{"compound": "Si(111) with a full monolayer of H, one bound to each top Si atom", "system": "intact adsorbed RuO4, coverage 0.87 per nm²", "method": "r2SCAN on r2SCAN+rVV10 geometries", "remark": "at best metastable, as a reacted form is lower; a bond of the surface opens", "vacuum level with the adsorbate relative to that of the adsorbate-free surface [eV]": 0.48}
{"compound": "amorphous InGaZnO4 of low density (4.75 g/cm³)", "system": "O atom (bonded to 2 Ga and 1 Zn at 1.82 to 1.94 Å) (the higher in coupling of 2 such), defect-free, quenched sample 6", "method": "LAK on r2SCAN geometries", "remark": "such values missed their lab check; a learned potential made the glass", "oxygen-17 quadrupolar coupling C_Q [MHz]": 5.54}
{"compound": "bare Mo(110)", "system": "reaction [C5H14NSi]* + Ru(EtCp)2 → EtCp* + [C5H14NSi]Ru(EtCp)* (Ru(EtCp)2 = bis(ethylcyclopentadienyl)ruthenium) at a full inhibitor layer of (dimethylamino)trimethylsilane (bound by SiMe3(NMe2) → SiC5H14N* + ½ H2; 2.0 per nm²), 1.54 nm² cell", "method": "rev-vdW-DF2//r2SCAN+rVV10", "remark": "not checked against measurements; from a constrained structure, not a true saddle", "apparent barrier (transition state vs. separated reactants) [eV]": 3.85, "transition-state energy relative to the adsorbed state [eV]": 4.51}
{"compound": "bond scission of adsorbed CHCHCHCCH that gives CHCCH* and C₂H₂* on the Si-terminated (101̄2) surface of TaSi₂", "method": "r2SCAN+rVV10//rev-vdW-DF2", "remark": "not checked against measurements; the surface itself rearranges", "ΔEr (each adsorbed species calculated separately) [eV]": -0.37}
{"compound": "the reaction AlH2(acac)* → AlH2* + acac* on Al-terminated θ-CuAl2(001)", "system": "acac: acetylacetonate", "method": "rev-vdW-DF2", "remark": "this method missed its lab check; DFT didn't follow the whole path", "apparent activation barrier, referenced to the gas-phase reactant [eV]": -1.24}
{"compound": "H₃PO₄-assisted Si(NH₂)₂(OH)-NH₂ + H2O reaction (aqueous Si–N cleavage, silicon nitride cluster model)", "system": "3 further explicit waters, etchant at 1 mol/L, associative path", "method": "LC-ωPBE-D3(BJ)/SMD//B3LYP-D4", "remark": "this method missed its lab check; the change with temperature is unreliable; ωB97M-V's Si-N barriers are far below those from measured etch rates", "log10 of the Eyring rate constant per bond (s⁻¹) at 80 °C and 1 M etchant": 7.1, "log10 of the Eyring rate constant per bond (s⁻¹) at 160 °C and 1 M etchant": 8.3}
{"compound": "α-quartz SiO₂", "system": "gold incorporated on the silicon sublattice, net spin 1 μB at charge -2 and 0 μB at charge -3, in a metastable form at charge -2", "method": "DD-r2SCAN", "remark": "an unsure charge correction; one vibration describes it poorly; such values missed their lab check", "SHR in charge state -2, from the geometry of charge state -3": 67, "effective mode energy in charge state -2, one-dimensional -2/-3 configuration coordinate [meV]": 19, "SHR in charge state -3, from the geometry of charge state -2": 79, "effective mode energy in charge state -3, one-dimensional -2/-3 configuration coordinate [meV]": 17, "0 K emission peak width (FWHM) for capture of a VBM hole by the -3 charge state [eV]": 0.53}
{"compound": "alpha-Al2O3", "space_group": "R-3c", "system": "interstitial H, charge -1, S6 symmetry, local vibrational mode: the 2nd highest of 2, a bend or wag of H across its bonds to Al and Al, 2-fold degenerate", "method": "PBEsol at r2SCAN's lattice", "wave number within the harmonic approximation [cm⁻¹]": 1311}
{"compound": "unimolecular decomposition of IrOBr₃(g) to IrOBr₂(g) and Br(g)", "method": "CCSD(T)//ωB97X-D3(BJ)", "remark": "not checked against measurements; some of this molecule's thresholds have a large triples correction", "bond dissociation energy at 0 K [eV]": 1.76}
{"compound": "a-InGaZnO (In:Ga:Zn = 10:1:1)", "system": "O atom (bonded to 4 In at 2.07 to 2.19 Å), defect-free, quenched sample 1", "method": "LAK on r2SCAN geometries", "remark": "such values missed their lab check; a learned potential made the glass", "oxygen-17 quadrupolar coupling C_Q [MHz]": -1.76}
{"compound": "interstitial hydrogen in amorphous gallium zinc oxide (Ga:Zn = 1:5)", "method": "DD-PBE0 + transition-state theory with r2SCAN prefactors", "remark": "a learned potential made the glass; the activation energy is too high, to judge by measurements", "std. dev. over samples of the defect's diffusion activation energy, q = +1, 100–400 °C [eV]": 0.17}
{"compound": "polar o-ZrO₂ with 3.12% of the cations replaced by Sr and 1.56% of the O sites left vacant as compensation", "system": "stress-free, one quasi-random Zr31SrO63 cell", "method": "r²SCAN", "mean static dielectric constant at fixed strain": 26.0, "clamped static relative permittivity along a (long axis)": 22.2, "clamped static relative permittivity along b": 27.4, "static dielectric constant along the polar c axis at fixed strain": 28.5}
{"compound": "zinc-blende InP", "space_group": "F-43m", "system": "vacancy of P, in its lowest form at each charge", "method": "DD-r2SCAN", "relaxation volume in charge state +3 with the Fermi level at the valence band maximum [Å³]": 28.1, "relaxation volume (charge state +3, electron reservoir at the CBM) [Å³]": 70.2, "strain derivative of the defect formation energy, dE_f/dε, for biaxial tension in the (001) plane, q = +3, EF at the VBM [meV/%]": -113, "linear coefficient of E_f(ε) for uniaxial stress in the [110] direction, ε > 0 in tension, charge state +3, εF at the VBM [meV/%]": -56}
{"compound": "HCHO* -> CH₂* + O* on IrSi(011) with Si termination, in the b < a < c setting", "method": "harmonic transition-state theory on rev-vdW-DF2", "remark": "this method missed its lab check on barriers", "decadic logarithm of the forward rate coefficient in s⁻¹ at 200 °C": 1.1, "decadic logarithm of the forward rate coefficient in s⁻¹ at 300 °C": 3.2, "decadic logarithm of the forward rate coefficient in s⁻¹ at 400 °C": 4.8, "log₁₀(k_−1/s⁻¹), reverse step, per site with θ = 1 for each reacting adsorbate, T = 300 °C": 6.3, "log10 of the reactive sticking coefficient at 300 °C": 0.0}
{"compound": "gas-phase dissociative electron attachment e⁻ + SnMeF2 → SnF2 + CH3⁻", "method": "B2GP-PLYP-D3(BJ)//ωB97X-D3(BJ)", "remark": "not checked against measurements", "thermochemical threshold at 0 K [eV]": 0.72}
{"compound": "bare Cu(100) following chlorine adsorption, 7.9 × 10¹⁴ cm⁻² Cl added", "system": "reaction HCl(g) → Cl(surface) + 1/2 H2(g), 1.01 nm² cell", "method": "RPBE//r2SCAN+rVV10", "remark": "r2SCAN+rVV10 missed its lab check", "avg. reaction energy, zero to current coverage [eV]": -0.63}